Calculated properties

* Cs2RbI3 in P-3m1: LDA volume 49.0 Å³/atom
* ordered Ta4Al0.5Ga0.5Ge in P422: r2SCAN volume 16.8 Å³/atom